{"formula": "orthorhombic BeSiN2", "xc": "r2SCAN0", "calculated largest eigenvalue gap in the neighborhood of the Fermi level [eV]": 7.661, "calculated energy separation between the highest filled and lowest empty states [eV]": 7.661}